compound & space group & case & theory & result \\
\hline
BaCuZn2 & R-3m & - & OFR2 & density of states within about 0.2 eV of the Fermi energy 0.656 states/eV per atom; average electron speed at the Fermi level 5.036 10⁵ m/s \\
intermetallic Sc$_3$RuRh$_2$Ga$_3$ & #189 & - & v2-sregTM & density of states within about 0.2 eV of the Fermi energy 0.743 states/eV per atom \\
BePbSb2 & I-42d & +2% biaxial strain in the (100) plane, other dimensions held & r2SCAN-L & density of states within about 0.2 eV of the Fermi energy 0.124 states/eV per atom; E$_{strained}$ − E$_{unstrained}$ 6.790 meV atom⁻¹; avg. in-plane stress (+ = tension) 1.801 GPa \\
AgPdAl2 & Fm-3m & - & AM05 & density of states within about 0.2 eV of the Fermi energy 0.203 states/eV per atom \\
barium gold zinc silicide (BaAuZn$_2$Si) & #107 & - & HSEsol & density of states within about 0.2 eV of the Fermi energy 0.311 states/eV per atom \\
vanadium tantalum germanide (VTaGe$_4$) & #12 & 10 GPa & optB88-vdW & density of states within about 0.2 eV of the Fermi energy 0.362 states/eV per atom \\
sodium beryllium antimonide (NaBe$_4$Sb$_3$) & #166 & - & MS1 & density of states within about 0.2 eV of the Fermi energy 0.094 states/eV per atom \\
intermetallic TiNbRu & #107 & - & r²SCAN & density of states within about 0.2 eV of the Fermi energy 0.374 states/eV per atom; average electron speed at the Fermi level 5.997 10⁵ m/s \\
lanthanum copper carbide (La$_2$CuC) & #71 & lattice fixed to that of La$_2$RuC & optB88-vdW & density of states within about 0.2 eV of the Fermi energy 0.845 states/eV per atom; average electron speed at the Fermi level 2.974 10⁵ m/s \\
intermetallic YRh & #194 & - & LDA & density of states within about 0.2 eV of the Fermi energy 0.429 states/eV per atom; average electron speed at the Fermi level 4.561 10⁵ m/s \\
intermetallic MnGa & #63 & applied [100]–[010] shear of +3.6% & TM & density of states within about 0.2 eV of the Fermi energy 0.676 states/eV per atom; average electron speed at the Fermi level 4.070 10⁵ m/s; spin polarization near E$_F$ -34.31 %; maximum spin magnetic moment on a single atom 3.151 Bohr magnetons \\
WRuRhPt & Pmmm & - & HSE06 & density of states within about 0.2 eV of the Fermi energy 0.565 states/eV per atom; average electron speed at the Fermi level 4.735 10⁵ m/s \\
VTi$_2$SiC$_4$ & #156 & lattice fixed to that of TaTi$_2$SiC$_4$ & r2SCAN+SOC & density of states within about 0.2 eV of the Fermi energy 0.335 states/eV per atom \\
barium iridium fluoride (BaIrF$_6$) & #166 & - & v2-sregTM & density of states within about 0.2 eV of the Fermi energy 0.773 states/eV per atom; spin polarization near E$_F$ -99.35 %; maximum spin magnetic moment on a single atom 0.707 Bohr magnetons \\
chromium silicide (Cr$_3$Si) & #223 & -3.6% (001) biaxial strain & revTPSS & density of states within about 0.2 eV of the Fermi energy 0.618 states/eV per atom; E$_{strained}$ − E$_{unstrained}$ 59.54 meV atom⁻¹; avg. in-plane stress (+ = tension) -25.33 GPa \\
intermetallic NiSn & #194 & uniaxial ε_[0001] = +1.5%, ε$_⊥$ = 0 & OFR2 & density of states within about 0.2 eV of the Fermi energy 0.530 states/eV per atom; average electron speed at the Fermi level 6.892 10⁵ m/s; E$_{strained}$ − E$_{unstrained}$ 2.092 meV atom⁻¹; stress along the uniaxial loading direction (positive for tension) 2.879 GPa \\
copper lead telluride (Cu$_2$PbTe$_3$) & #44 & - & HISS & density of states within about 0.2 eV of the Fermi energy 0.058 states/eV per atom \\
Zr2RuHg & P4/mmm & on the lattice of Zr2RuZn & LDA & density of states within about 0.2 eV of the Fermi energy 0.770 states/eV per atom; average electron speed at the Fermi level 3.545 10⁵ m/s \\
SnCGeSi$_5$ & #25 & applied [001]–[010] shear of +2.25% & PBEsol & density of states within about 0.2 eV of the Fermi energy 0.088 states/eV per atom; E$_{strained}$ − E$_{unstrained}$ 1.919 meV atom⁻¹; shear stress σ$_s$ 1.447 GPa \\
scandium zinc germanide (Sc$_3$Zn$_2$Ge) & #164 & - & WC & density of states within about 0.2 eV of the Fermi energy 0.609 states/eV per atom \\
intermetallic TiIrZnCu & #216 & - & PBEsol & density of states within about 0.2 eV of the Fermi energy 0.898 states/eV per atom; average electron speed at the Fermi level 3.303 10⁵ m/s \\
ordered W$_{1.5}$Mo$_{0.5}$Ru & #65 & lattice fixed to that of Nb$_3$MoRu$_2$ & revTPSS & density of states within about 0.2 eV of the Fermi energy 0.967 states/eV per atom \\
Mg3TiIr4 & P4/mmm & - & HSE06 & density of states within about 0.2 eV of the Fermi energy 0.282 states/eV per atom \\
ordered Hf$_{0.5}$Ti$_{0.5}$As$_{0.5}$P$_{0.5}$ & #186 & - & LDA (VWN) & density of states within about 0.2 eV of the Fermi energy 0.313 states/eV per atom \\
cobalt germanide (CoGe$_2$) & #58 & - & r²SCAN & density of states within about 0.2 eV of the Fermi energy 0.412 states/eV per atom; polarization-averaged intraband plasma energy 4.670 eV; product of resistivity and electron mean free path, averaged over directions 13.37 10⁻¹⁶ Ω m² \\
niobium selenide (Nb$_2$Se$_3$) & #11 & - & LDA & density of states within about 0.2 eV of the Fermi energy 0.417 states/eV per atom \\
CaAuBi & P63mc & on the lattice of CaAuSb & LDA & density of states within about 0.2 eV of the Fermi energy 0.150 states/eV per atom \\
intermetallic Nb$_5$Cr & #65 & 5 GPa & HISS & density of states within about 0.2 eV of the Fermi energy 0.886 states/eV per atom \\
Ti2Ir & I4/mcm & on the lattice of Zr2Ir & LDA & density of states within about 0.2 eV of the Fermi energy 1.357 states/eV per atom \\
MgZrRu4 & F-43m & +3% biaxial strain in the (001) plane, other dimensions held & PBEsol & density of states within about 0.2 eV of the Fermi energy 1.252 states/eV per atom; E$_{strained}$ − E$_{unstrained}$ 36.66 meV atom⁻¹; avg. in-plane stress (+ = tension) 11.52 GPa \\
gallium oxide (GaO) & #216 & - & HSE06 & density of states within about 0.2 eV of the Fermi energy 0.292 states/eV per atom; average electron speed at the Fermi level 7.665 10⁵ m/s \\
intermetallic ZrTa$_7$ & #123 & - & PBEsol & density of states within about 0.2 eV of the Fermi energy 1.499 states/eV per atom; arithmetic mean of the Voigt and Reuss shear moduli 54.17 GPa; Hill-averaged Young's modulus 148.1 GPa; elastic stiffness constant C$_{11}$ 265.6 GPa; elastic stiffness constant C$_{12}$ 139.4 GPa; elastic stiffness constant C$_{13}$ 156.9 GPa \\